DFT results

[RPBE ΔSCF on r2SCAN+rVV10 geometries] pristine Al(111), Si atom (in SiH3; bonded to 3 H, and to Al of the surface) of the adsorbed product of the step SiH4 → SiH3* + H*, coverage 0.91 × 10¹⁴ cm⁻² (remark: not checked against measurements; the product may have lower forms): XPS chemical shift of Si 2p3/2 vs. Si bonded to 4 H in SiH4(g) (adsorbate-free surface work function added) = -3.85 eV
[r²SCAN] amorphous In-Ga oxide (In:Ga = 1:2), O atom (bonded to 3 Ga at 1.79 to 2.08 Å), defect-free, quenched sample 4 (remark: such values missed their lab check; a learned potential made the glass): ¹⁷O quadrupole coupling C_Q (eQV_zz/h) = 4.67 MHz, quadrupolar asymmetry parameter η_Q = 0.75